{"formula": "wurtzite GaN doped with 50% Sc on the cation sites", "case": "(0001) film, biaxial strain ε = +3%, one quasi-random cation arrangement in a Ga24Sc24N48 cell", "xc": "DFT-LDA", "remark": "not checked against measurements", "ε_⊥^S (static, E ⊥ c)": 12.40, "ε_zz (static, z ∥ c) at constant strain": 25.98}